(11-20)-oriented TaWN2 surface in No. 156, 6.1 Å thick layer; LDA; ionization potential 4.02 eV
hcp Ru, neutral single vacancy (v_Ru), supercell size: 36 atoms, reference: pure elements; EAM (force field); E_form 2.18 eV
TiSn3Se8 in No. 10, nanosheet, thickness 1 layer; PBE+D3(BJ) (remark: doubtful); DOS within ~0.2 eV of EF 0.222 states/eV per atom
ordered K0.5Na0.5I in No. 166, neutral missing potassium atom (v_K), 28-atom host supercell; mBJ; net spin magnetisation per cell 1 μ_B; largest local spin magnetic moment μ_spin 0.110 μ_B